## Bi2ScS4I (C2/m, #12)
DFT (PBEsol) results
average distance from the Sc site to its 6 nearest neighbors: 2.591 Å